Compound & Symmetry & Case & Functional & Remark & ¹⁷⁷Hf isotropic hyperfine parameter a$_{iso}$ [MHz] & b(¹⁷⁷Hf) in A∥ = a + 2b [MHz] \\
\hline
ferroelectric orthorhombic hafnium oxide & - & oxygen divacancy (Va$_\text{O}$–Va$_\text{O}$), charge +1, spin 1/2, on the O site with 3 Hf at a mean 2.10 Å and the O site with 4 Hf at a mean 2.18 Å, about C1 symmetry, nucleus: Hf with 6 O at 2.04 to 2.22 Å, 6.5 Å from the atom with the most spin & HSE06 & hardly checked against measurements for such a metal; the electron may be partly the host's own; the orbital term is left out, and may be large; the isotropic part lacks core polarization & 48.6 & 5.38 \\
ordered Hf$_{0.5}$Zr$_{0.5}$O$_{2}$ & Pc, #7 & nitrogen replacing oxygen (N$_\text{O}$), polar orthorhombic phase, Hf and Zr in alternate (001) planes, charge +2, spin 1/2, on the O site with 2 Hf and 1 Zr at a mean 2.11 Å, about C1 symmetry, nucleus: Hf with 7 O at 2.07 to 2.28 Å, 3.1 Å from the atom with the most spin & HSE06 & the isotropic part lacks core polarization & 21.2 & 2.38 \\
hafnon (hafnium silicate) & - & vacant oxygen site (Va$_\text{O}$), charge -3, spin 1/2, about Cs symmetry, nucleus: Hf with 8 O at 2.09 to 2.38 Å, 5.79 Å from the atom with the most spin & HSE06 & hardly checked against measurements for such a metal; the state is in doubt; the orbital term is left out, and may be large; the isotropic part lacks core polarization & -5.49 & -0.33 \\